First-principles data

CsKBr2 [R-3m]; DFT-PBEsol; calculated Eg (direct) 4.099 eV